Calculated properties

crystal, symmetry, functional, remark, result
Li12Bi3Sb, Pm-3m, LDA (VWN), -, calculated band gap 0.43 eV
Cs3ClI2, #164, r²SCAN, doubtful, hole mass (harmonic mean over directions) 1.883 m_e